First-principles data

Within DFT-r2SCAN, a Ge dangling bond (Ge_3≡Ge•) with added H near the Al2O3/Ge(001) interface (in the germanium, 0.3 Å away from interface 1 with Al2O3, top (001) face) (remark: one site in one model; includes a wider rearrangement of the stack; a lower structure may be missing; not checked against measurements) is found to have a H binding energy for a Fermi level at the top of the Ge valence band, measured from interstitial H lying 6.8 Å into the Ge (positive means bound) of 0.62 eV, a binding energy EB (reference: H interstitial 6.8 Å into the Ge, EF = (EC + EV)/2 in Ge, positive means bound) of 0.88 eV and an Eb (relative to H_i at 6.8 Å depth in Ge, EF = EC of Ge, positive if bound) of 0.96 eV.